| compound | system | method | remark | d_min(N–Ir), adsorbate N to surface Ir [Å] | intra-adsorbate N–H bond length [Å] | N–N bond length in the adsorbate [Å] |
|---|---|---|---|---|---|---|
| NH-precovered Ir(111) (7.8 NH per nm²) with adsorbed NH₂NH | cell cross-section 1.03 nm^2 | rev-vdW-DF2 | the layer rearranges into a higher form than its reference, and a lower one may exist | 2.10 | 1.03 | 1.48 |